crystal & space group & case & functional & remark & result \\
\hline
B2 RuSi & - & Si-site As ($\mathrm{As_{Si}}$), 1 in 16 & PBEsol & - & mean density of states in a window of roughly ±0.4 eV centred on E$_F$ 0.189 states/eV per atom \\
ordered Ba$_{0.5}$Sr$_{0.5}$PtAs & P$\bar{3}$m1, no. 164 & neutral Ba-on-Sr antisite ($\mathrm{Ba_{Sr}}$), 24-atom cell & PBEsol & doubtful & mean density of states in a window of roughly ±0.4 eV centred on E$_F$ 0.527 states/eV per atom \\
Sc4Ir7Si6 & Im-3m & neutral He interstitial, 34-atom cell & r2SCAN & - & mean density of states in a window of roughly ±0.4 eV centred on E$_F$ 0.372 states/eV per atom \\
ordered TiSi$_{0.5}$Ge$_{0.5}$ & C2/m, no. 12 & Si-site In ($\mathrm{In_{Si}}$), 25% In & rSCAN & - & mean density of states in a window of roughly ±0.4 eV centred on E$_F$ 0.596 states/eV per atom \\
Fe2PCl & - & Si substituting for P in a sheet, 25% Si & LDA & - & mean density of states in a window of roughly ±0.4 eV centred on E$_F$ 0.889 states/eV per atom; spin polarisation in the vicinity of the Fermi level -18.00 % \\
ordered Mg$_{0.5}$Cd$_{0.5}$ & P3m1, no. 156 & - & PW91 & - & mean density of states in a window of roughly ±0.4 eV centred on E$_F$ 0.376 states/eV per atom \\
ordered SnS$_{1.75}$Te$_{0.25}$ & P3m1, no. 156 & Sn-site Al ($\mathrm{Al_{Sn}}$) (site 4 of 4), 6.25% Al & PBE+D3(BJ) & - & mean density of states in a window of roughly ±0.4 eV centred on E$_F$ 0.225 states/eV per atom \\
Si3CGe2 & I-4m2 & P substituting for C, 1 in 5 & r2SCAN & - & mean density of states in a window of roughly ±0.4 eV centred on E$_F$ 0.127 states/eV per atom \\
titanium niobium boride TiNbB$_4$ & Immm, no. 71 & - & r2SCAN & - & mean density of states in a window of roughly ±0.4 eV centred on E$_F$ 0.230 states/eV per atom \\
NbW$_3$S$_2$Se$_6$ & P1, no. 1 & - & GFN1-xTB (tight binding) & - & mean density of states in a window of roughly ±0.4 eV centred on E$_F$ 0.315 states/eV per atom \\
InAlAs2 & P-3m1 & Zn substituting for Al, 1 in 9 & PBEsol & doubtful & mean density of states in a window of roughly ±0.4 eV centred on E$_F$ 0.406 states/eV per atom \\
Mn2Fe3Ni7 & Fmmm & - & r2SCAN & - & mean density of states in a window of roughly ±0.4 eV centred on E$_F$ 0.589 states/eV per atom; spin polarisation in the vicinity of the Fermi level -52.11 %; maximum local spin moment 3.570 μB \\